{"formula": "o-hafnia", "sg": "No. 29", "case": "Ta–La defect pair (Ta_Hf–La_Hf), charge +1, spin 1/2, about C1 symmetry, nucleus: Hf with 7 O at 2.03 to 2.28 Å, 4.0 Å from the atom with the most spin", "xc": "DD-PBE0 on HSE06 geometries", "remark": "a lower, rearranged state exists; the electron may be partly the host's own; the isotropic part lacks core polarization", "isotropic hyperfine coupling constant of ¹⁷⁷Hf [MHz]": 13.4, "¹⁷⁷Hf dipolar HFC A_dip (A∥ = A_iso + 2A_dip) [MHz]": 5.07}